We ran optB88-vdW//rev-vdW-DF2 on the WSi₂(112) surface reaction WF₆* → WF₅* + F* (tetragonal structure, Si-terminated slab, 14.5 at./nm² of preadsorbed F) (surface cell area 1.24 nm²) (remark: the same calculation in rev-vdW-DF2 missed its lab check on clean surfaces' barriers; the surface itself rearranges; the layer rearranges into a lower form than its reference; the barrier may be too high, as the path starts above the reactants' lowest state; counts from the reactant's rearranged layer; the top may be too high, as its layer is in a higher form than the reactant's; may include a further rebuilding of the surface; no saddle, and the path may rise further) and found that its E_a along the proposed path (from the adsorbed reactant) is 1.30 eV.
When the reaction Al(Me-amd)Cl2* → Al(Me-amd)Cl* + Cl* on Al/Cu-terminated θ-CuAl2(101) (Me-amd: N,N'-dimethylacetamidinate) is calculated with optB88-vdW//rev-vdW-DF2 (remark: the same calculation in rev-vdW-DF2 missed its lab check; an earlier saddle may be higher; no saddle was found on the path; the top lies below the separated reactants or products), the E_a along the proposed path (from the adsorbed reactant) is 0.09 eV and the maximum energy along the proposed reaction path, relative to the gas-phase reactant is -1.52 eV.